Mn4CeS8 (#166) by HSE06 => calculated band gap 0.00 eV
AlBiSr2O6 (#14) by r2SCAN shifted to the HSE06 gap => refractive index at 589 nm (along b) 2.16, refractive index at 589 nm (at 5° from c) 2.16, refractive index at 589 nm (nearly perpendicular to the bc plane) 2.17
NaNp2F9 (Pnma) by r2SCAN => electron effective mass 16.00 electron masses
In3MgBa2 (#69) by r2SCAN => interband ε2 (3 eV) 9.1, interband ε2 (5 eV) 4.6